DFT results

Task: estimate the HSE06 with spin–orbit coupling result for p-type conduction in HfZr3O8 [P-1].
Answer: S (900 K, doping 1e+18 cm⁻³) 777 μV K⁻¹, S (900 K, doping 1e+19 cm⁻³) 579 μV K⁻¹, S (900 K, doping 1e+20 cm⁻³) 381 μV K⁻¹ and S (900 K, doping 1e+21 cm⁻³) 183 μV K⁻¹